Simulation summary

compound & symmetry & method & result & experimental value \\
\hline
Zr$_3$BN$_5$ & P3, trigonal & r²SCAN & density 4.79 g/cm³; energy above competing phases 197 meV/atom; cohesive energy 6.76 eV/atom & - \\
Mn$_3$O$_2$(OH)$_2$ & I2$_1$3, cubic & r2SCAN+U & density 3.60 g/cm³; energy above competing phases 71 meV/atom & - \\
AuInMoS$_4$ & P$\bar{3}$, trigonal & r2SCAN+rVV10 & density 5.18 g/cm³; energy above competing phases 95 meV/atom; cohesive energy 4.16 eV/atom & - \\
ScWCu$_2$C & C2/m, monoclinic & r²SCAN & density 9.25 g/cm³; energy above competing phases 82 meV/atom; cohesive energy 5.70 eV/atom; states at Fermi level 0.37 per eV per atom & - \\
Li$_5$BiO & P2$_1$2$_1$2$_1$, orthorhombic & r²SCAN & density 3.96 g/cm³; energy above competing phases 27 meV/atom; cohesive energy 3.04 eV/atom & - \\
Ti$_3$NbGe$_2$ & P6$_3$/mcm, hexagonal & r²SCAN & density 6.53 g/cm³; energy above competing phases 266 meV/atom; cohesive energy 5.10 eV/atom; states at Fermi level 0.70 per eV per atom & - \\
La$_2$AlO$_4$ & P2$_1$/c, monoclinic & r²SCAN & density 5.30 g/cm³ & - \\
Ta$_2$Mn$_3$Co & R$\bar{3}$m, rhombohedral & r²SCAN & density 11.80 g/cm³; energy above competing phases 66 meV/atom; cohesive energy 5.14 eV/atom; states at Fermi level 0.46 per eV per atom & - \\
La$_4$Cu$_3$MoO$_{12}$ & P2$_1$/m, monoclinic & r2SCAN+U & density 5.75 g/cm³; energy above competing phases 16 meV/atom & - \\
HfMoO$_5$ & P4/nmm, tetragonal & r2SCAN+rVV10 & density 5.12 g/cm³; energy above competing phases 286 meV/atom; cohesive energy 6.42 eV/atom & - \\
Mg$_2$SnMoSe$_6$ & P$\bar{1}$, triclinic & r2SCAN+rVV10 & density 5.23 g/cm³; energy above competing phases 67 meV/atom; cohesive energy 3.81 eV/atom; states at Fermi level 0.02 per eV per atom & - \\
TiV$_2$Ge & P4$_2$/mmc, tetragonal & r²SCAN & density 6.32 g/cm³; energy above competing phases 102 meV/atom; cohesive energy 4.85 eV/atom; states at Fermi level 0.80 per eV per atom & - \\
NbTeF$_2$ & P2/m, monoclinic & r2SCAN+rVV10 & density 4.81 g/cm³; energy above competing phases 133 meV/atom; cohesive energy 4.88 eV/atom; states at Fermi level 0.31 per eV per atom & - \\
cotunnite-type ZrO2 & Pnma & GGA-PBEsol & density 6.86 g/cm³; energy above competing phases 68 meV/atom & ZrO2 (phase not stated): density = 5.73 g/cm³ (298 K) \\
Ru2VO4F2 & Pmn21 & r2SCAN+U & density 5.94 g/cm³; energy above competing phases 78 meV/atom; states at Fermi level 0.34 per eV per atom & - \\
NaCaCuCl$_4$ & P4$_1$22, tetragonal & r²SCAN & density 2.70 g/cm³; cohesive energy 3.65 eV/atom & - \\
CrB$_2$ & Cmmm, orthorhombic & r²SCAN & density 5.24 g/cm³; energy above competing phases -7 meV/atom; cohesive energy 5.64 eV/atom; states at Fermi level 0.29 per eV per atom & CrB2 (P6/mmm): density = 5.22 g/cm³ (pycnometry) \\
TiCo$_2$As & Fm$\bar{3}$m, cubic & r²SCAN & density 8.00 g/cm³; energy above competing phases 341 meV/atom; cohesive energy 4.56 eV/atom; states at Fermi level 0.36 per eV per atom & - \\
Cs$_2$MgFe(CN)$_6$ & Fm$\bar{3}$m, cubic & r²SCAN & density 2.98 g/cm³; cohesive energy 5.55 eV/atom & - \\
EuTa$_2$S$_6$ & P2$_1$/c, monoclinic & r²SCAN & density 5.65 g/cm³; energy above competing phases 5 meV/atom; cohesive energy 5.38 eV/atom; states at Fermi level 0.47 per eV per atom & - \\
HfTi$_2$CdC$_2$ & P6$_3$/mmc, hexagonal & r²SCAN & density 7.96 g/cm³; energy above competing phases 13 meV/atom; cohesive energy 6.12 eV/atom; states at Fermi level 0.34 per eV per atom & - \\
Al$_2$Se$_3$ & P2/m, monoclinic & r2SCAN+rVV10 & density 3.39 g/cm³; cohesive energy 4.05 eV/atom & Al2Se3 (defect wurtzite, P63mc): density = 3.91 g/cm³; Al2Se3 (phase not stated): cohesive energy = 3.93 eV per atom (heats of formation) \\
Si(CN)F$_3$ & R3m, rhombohedral & r2SCAN+D4 & density 2.07 g/cm³; energy above competing phases 281 meV/atom & - \\
V$_2$O$_5$ & Pnma, orthorhombic & r²SCAN & density 3.36 g/cm³; energy above competing phases 12 meV/atom; cohesive energy 5.80 eV/atom & V2O5 (Pmmn): density = 3.36 g/cm³ (293 K), cohesive energy = 5.56 eV per atom \\
SrBiMn$_2$ScO$_3$ & I4mm, tetragonal & r²SCAN & density 6.14 g/cm³; energy above competing phases 109 meV/atom; cohesive energy 5.00 eV/atom & - \\
Ag$_2$TeO$_2$ & P2$_1$/m, monoclinic & r2SCAN+rVV10 & density 6.65 g/cm³; energy above competing phases 151 meV/atom; cohesive energy 3.43 eV/atom & - \\
Be$_7$C$_2$N$_2$ & R3m, rhombohedral & r²SCAN & density 2.55 g/cm³; energy above competing phases 79 meV/atom; cohesive energy 5.31 eV/atom & - \\
TiMn$_2$SiC$_2$ & P6$_3$/mmc, hexagonal & r²SCAN & density 5.55 g/cm³; energy above competing phases 117 meV/atom; cohesive energy 5.56 eV/atom; states at Fermi level 0.33 per eV per atom & - \\
Mn$_4$NiIrAs & P4/mmm, tetragonal & r²SCAN & density 8.65 g/cm³; energy above competing phases 89 meV/atom; cohesive energy 4.24 eV/atom; states at Fermi level 0.48 per eV per atom & - \\
ordered Rb$_{0.5}$Na$_{0.5}$NO$_3$ & Pc, monoclinic & r²SCAN & density 2.58 g/cm³; energy above competing phases 17 meV/atom; cohesive energy 3.86 eV/atom & - \\
MnPdPt$_2$ & P4/mmm, tetragonal & r²SCAN & density 15.38 g/cm³; energy above competing phases -1 meV/atom; cohesive energy 5.14 eV/atom; states at Fermi level 0.79 per eV per atom & - \\
SiAs$_2$S$_5$ & R$\bar{3}$m, rhombohedral & r2SCAN+rVV10 & density 3.59 g/cm³; energy above competing phases 151 meV/atom; cohesive energy 3.53 eV/atom; states at Fermi level 0.08 per eV per atom & - \\